First-principles data

Formula & Symmetry & Method & Remark & Calculated VBM–CBM gap [eV] \\
\hline
Al$_3$LuCaO$_7$ & P2$_1$ & HSE06 hybrid DFT & - & 5.80 \\
beta-K2SO4-type cesium tetrachlorozincate & - & HSE06 hybrid DFT & - & 6.17 \\
CsKN$_2$O$_6$ & C2/c & HSE06 hybrid DFT & - & 5.21 \\
InCuY$_2$Te$_4$ & Cmcm & HSE06 hybrid DFT & - & 0.77 \\
CdTlRbBr$_4$ & P2$_1$/m & HSE06 hybrid DFT & - & 4.45 \\
Tb$_2$SmLi$_3$S$_6$ & C2/m & HSE06 hybrid DFT & 4f levels left out & 2.76 \\
PbTlNa$_2$Cl$_6$ & R3 & HSE06 hybrid DFT & - & 0.80 \\
SrAl$_2$P$_2$O$_8$F$_2$ & P2$_1$2$_1$2$_1$ & HSE06 hybrid DFT & - & 7.49 \\
Ce$_3$PbCs$_3$Te$_8$ & R$\bar{3}$m & HSE06 hybrid DFT & - & 0.00 \\
ZrY$_2$O$_5$ & Pnma & HSE06 hybrid DFT & - & 4.70 \\
Zr$_3$Se & Pnma & r2SCAN meta-GGA & - & 0.00 \\
VAgTl$_2$Cl$_6$ & C2/m & HSE06 hybrid DFT & - & 2.62 \\
Au$_3$La$_3$Si$_2$ & Cmcm & r2SCAN meta-GGA & - & 0.00 \\
FeSc$_3$Y & Pm$\bar{3}$m & r2SCAN meta-GGA & - & 0.00 \\
Cr$_2$HoNaO$_8$ & I$\bar{4}$m2 & HSE06 hybrid DFT & 4f levels left out & 3.48 \\
AgK$_2$PSe$_4$ & Fddd & HSE06 hybrid DFT & - & 2.29 \\
HfCoNiCu & Pmmm & r2SCAN meta-GGA & - & 0.00 \\
YLa$_2$Cs$_3$Te$_6$ & C2/m & HSE06 hybrid DFT & - & 2.13 \\
Nd(OH)$_2$Cl (neodymium hydroxychloride) & P2$_1$/m & HSE06 hybrid DFT & 4f levels left out & 6.45 \\
Ca5SiO4(AsO4)2 & P212121 & HSE06 hybrid DFT & - & 5.61 \\
AuInAs2 & C2/m & HSE06 hybrid DFT & - & 0.00 \\
Mn$_3$CrP$_6$O$_{24}$ & R3 & HSE06 hybrid DFT & - & 1.05 \\
Pr$_2$GeI$_2$ & P$\bar{3}$m1 & HSE06 hybrid DFT & 4f levels left out & 0.42 \\
Bi$_2$GaLa & P2$_1$/m & r2SCAN+rVV10 & - & 0.00 \\